Q: What does GGA-PBEsol give for a neutral Hfᵢ center in ZrHfSc₄O₁₀ [No. 6] (32-atom simulation cell)?
A: The largest shift of a host atom is 0.831 Å.

Q: What does GGA-PBEsol give for an O_{N} center in zirconium mononitride (ZrN) [No. 164] (substitution level 1/18)?
A: The density of states within about 0.4 eV of the Fermi level is 0.392 states/eV per atom.

Task: estimate the LDA (VWN) result for a (001)-oriented surface of manganese monosulfide (MnS) [No. 225] (12.4 Å thick film) (remark: not the ground state).
Answer: magnetic moment 2.00 μB/atom

Task: estimate the SCAN result for a Sb_{Si} center (site 1 of 2) in ordered Sn₀.₅Si₀.₅C [No. 156] (substitution level 1/8) (remark: doubtful: it includes the strain energy of another functional's geometry).
Answer: substitution energy 3.18 eV

Q: What does PBE+SOC give for an isolated sheet of ordered Sn₀.₅Ge₀.₅Se₂?
A: The calculated band gap is 0.28 eV.

Task: estimate the GGA-PBE result for a neutral Vac_{Hf} center in Ti₂HfN₃ [No. 164] (24-atom simulation cell).
Answer: mean outward shift of the defect site's first shell of neighbours 0.071 Å and largest shift of a host atom 0.106 Å

Task: estimate the GGA-PBEsol result for a K2NiF4-type barium orthoplumbate(001) slab (6.6 Å thick film).
Answer: ionization potential 3.80 eV

Task: estimate the GGA-PBEsol result for a 2H-germanium(101̄1) slab (slab thickness 7.7 Å, H-passivated).
Answer: distance between the film's outermost nuclei other than H 6.679 Å and shortest distance between two atoms other than H 2.421 Å

Q: What does GGA-PBEsol give for a Ru_{Fe} center (next to 8 Fe and 4 Pt) in PdPtFe₆ [No. 123] (8.33% Ru doping)?
A: The lattice constant a is 3.700 Å, the lattice constant c is 7.264 Å, the mean distance from the doped site to its 12 nearest neighbours is 2.604 Å and the change in volume per atom is 0.442 %.

Task: estimate the GGA-PBEsol result for a collapsed tetragonal calcium iron arsenide(101) slab (3.7 Å thick film) (remark: doubtful).
Answer: ionization potential 4.78 eV

Q: What does LDA give for PtAgCu2 [Pmm2]?
A: The density of states within about 0.4 eV of the Fermi level is 0.414 states/eV per atom.

Task: estimate the HSE06@PBE result for a neutral Pt vacancy in Na2PtC2 [P-3m1] (30-atom cell).
Answer: calculated widest gap near the Fermi level 1.314 eV and calculated gap between filled and empty levels 1.314 eV

Q: What does optB88-vdW give for ordered CaAs₂.₅P₀.₅ [No. 8]?
A: The volume is 23.3 Å³/atom.

Task: estimate the AM05 result for C54 titanium disilicide (remark: doubtful: it includes the strain energy of another functional's geometry).
Answer: formation energy -0.72 eV/atom
As measured, TiSi2 (Fddd) has a formation enthalpy of -42.9 kcal/mol, or -0.62 eV/atom (298 K).

Task: estimate the r²SCAN result for a Pd₂ThSi₂(100) slab [No. 139] (4.2 Å thick film).
Answer: surface energy 1.68 J/m2

Q: What does PET-OMat-S (machine-learned potential) give for ZnNiS₄ [No. 14]?
A: The volume is 16.5 Å³/atom.